Simulation summary

Compound	Space group	Case	Method	Surface energy [J/m2]
(110)-oriented YRhO₃ surface	#62	-	r2SCAN+rVV10	2.30
Sc2SeS2	Fddd	(013) surface	DFT-r2SCAN	0.52